Calculated properties

r2SCAN run on K2ZnP2O7 (P42/mnm, no. 136) finished: rms displacement along one axis at 0 K (K) = 0.060 Å, rms displacement along one axis at 0 K (Zn) = 0.044 Å, rms displacement along one axis at 0 K (P) = 0.043 Å, rms displacement along one axis at 0 K (O) = 0.062 Å
r2SCAN run on Ca2MgSbO6 (P21/c) finished: rms displacement along one axis at 0 K (Ca) = 0.051 Å, rms displacement along one axis at 0 K (Mg) = 0.051 Å, rms displacement along one axis at 0 K (Sb) = 0.032 Å, rms displacement along one axis at 0 K (O) = 0.060 Å
r2SCAN+rVV10 run on Rb4CdCl6 (R-3c, no. 167) finished: rms displacement along one axis at 0 K (Rb) = 0.056 Å, rms displacement along one axis at 0 K (Cd) = 0.045 Å, rms displacement along one axis at 0 K (Cl) = 0.064 Å
r2SCAN run on ZnPdO3 (R-3, no. 148) finished: rms displacement along one axis at 0 K (Zn) = 0.042 Å, rms displacement along one axis at 0 K (Pd) = 0.029 Å, rms displacement along one axis at 0 K (O) = 0.052 Å
r2SCAN run on La2B4O9 (P-1) finished: rms displacement along one axis at 0 K (La) = 0.032 Å, rms displacement along one axis at 0 K (B) = 0.050 Å, rms displacement along one axis at 0 K (O) = 0.052 Å
r2SCAN run on LiLa2HO3 (Immm) finished: rms displacement along one axis at 0 K (Li) = 0.087 Å, rms displacement along one axis at 0 K (La) = 0.033 Å, rms displacement along one axis at 0 K (O) = 0.062 Å, rms displacement along one axis at 0 K (H) = 0.135 Å
r2SCAN+rVV10 run on B1 CaSe finished: rms displacement along one axis at 0 K (Ca) = 0.051 Å, rms displacement along one axis at 0 K (Se) = 0.043 Å
r2SCAN run on Al2WO6 (P42/mnm) finished: rms displacement along one axis at 0 K (Al) = 0.043 Å, rms displacement along one axis at 0 K (W) = 0.025 Å, rms displacement along one axis at 0 K (O) = 0.050 Å
r2SCAN run on Ca2Pd3Ge (R-3m) finished: rms displacement along one axis at 0 K (Ca) = 0.054 Å, rms displacement along one axis at 0 K (Pd) = 0.040 Å, rms displacement along one axis at 0 K (Ge) = 0.043 Å
r2SCAN run on zircon-type YVO4 finished: rms displacement along one axis at 0 K (Y) = 0.035 Å, rms displacement along one axis at 0 K (V) = 0.037 Å, rms displacement along one axis at 0 K (O) = 0.061 Å
r2SCAN+U run on Ba2CoRuO6 (C2/m, no. 12) finished: rms displacement along one axis at 0 K (Ba) = 0.037 Å, rms displacement along one axis at 0 K (Co) = 0.037 Å, rms displacement along one axis at 0 K (Ru) = 0.030 Å, rms displacement along one axis at 0 K (O) = 0.057 Å
r2SCAN+rVV10 run on 1T-TiTe2 (P-3m1) finished: rms displacement along one axis at 0 K (Ti) = 0.048 Å, rms displacement along one axis at 0 K (Te) = 0.037 Å
r2SCAN+rVV10 run on C4H14F2N2O10P2U2 (P-1, no. 2) finished: rms displacement along one axis at 0 K (F) = 0.067 Å
r2SCAN+U run on MgFeTi4O10 (Amm2, no. 38) finished: rms displacement along one axis at 0 K (Mg) = 0.050 Å, rms displacement along one axis at 0 K (Fe) = 0.042 Å, rms displacement along one axis at 0 K (Ti) = 0.039 Å, rms displacement along one axis at 0 K (O) = 0.056 Å
r2SCAN+U run on CeVO3 (P21/c) finished: rms displacement along one axis at 0 K (Ce) = 0.033 Å, rms displacement along one axis at 0 K (V) = 0.036 Å, rms displacement along one axis at 0 K (O) = 0.056 Å
r2SCAN+U run on SrNi(SeO4)2 (R-3, no. 148) finished: rms displacement along one axis at 0 K (Sr) = 0.050 Å, rms displacement along one axis at 0 K (Ni) = 0.041 Å, rms displacement along one axis at 0 K (Se) = 0.036 Å, rms displacement along one axis at 0 K (O) = 0.062 Å
r2SCAN run on Ni2GaSeS2 (P1) finished: rms displacement along one axis at 0 K (Ni) = 0.049 Å, rms displacement along one axis at 0 K (Ga) = 0.044 Å, rms displacement along one axis at 0 K (Se) = 0.041 Å, rms displacement along one axis at 0 K (S) = 0.050 Å
r2SCAN run on TiRhSn (Cm, no. 8) finished: rms displacement along one axis at 0 K (Ti) = 0.042 Å, rms displacement along one axis at 0 K (Rh) = 0.035 Å, rms displacement along one axis at 0 K (Sn) = 0.034 Å
r2SCAN+U run on SrZnMn(PO4)2 (P-1) finished: rms displacement along one axis at 0 K (Sr) = 0.043 Å, rms displacement along one axis at 0 K (Zn) = 0.045 Å, rms displacement along one axis at 0 K (Mn) = 0.045 Å, rms displacement along one axis at 0 K (P) = 0.041 Å, rms displacement along one axis at 0 K (O) = 0.059 Å
r2SCAN+U run on VO2 (P-1, no. 2) finished: rms displacement along one axis at 0 K (V) = 0.039 Å, rms displacement along one axis at 0 K (O) = 0.056 Å
r2SCAN run on MgNbOsAl (F-43m) finished: rms displacement along one axis at 0 K (Mg) = 0.052 Å, rms displacement along one axis at 0 K (Nb) = 0.032 Å, rms displacement along one axis at 0 K (Os) = 0.027 Å, rms displacement along one axis at 0 K (Al) = 0.048 Å
r2SCAN run on KNa2GaO3 (Pnma, no. 62) finished: rms displacement along one axis at 0 K (K) = 0.063 Å, rms displacement along one axis at 0 K (Na) = 0.066 Å, rms displacement along one axis at 0 K (Ga) = 0.038 Å, rms displacement along one axis at 0 K (O) = 0.064 Å
r2SCAN run on La3AgSiSe7 (P63, no. 173) finished: rms displacement along one axis at 0 K (Ag) = 0.046 Å, rms displacement along one axis at 0 K (La) = 0.038 Å, rms displacement along one axis at 0 K (Si) = 0.048 Å, rms displacement along one axis at 0 K (Se) = 0.043 Å
r2SCAN+U run on NdCrO3 (Pnma) finished: rms displacement along one axis at 0 K (Nd) = 0.032 Å, rms displacement along one axis at 0 K (Cr) = 0.034 Å, rms displacement along one axis at 0 K (O) = 0.054 Å